Simulation summary

Formula & Space group & Case & Theory & ⟨m$_{h}$*⟩ (HSE06 w/o SOC) [m₀] \\
\hline
BaCdPF & P4/nmm & carriers: holes & HSE06 without spin-orbit coupling, averaged at 300 K, over all directions & 0.65 \\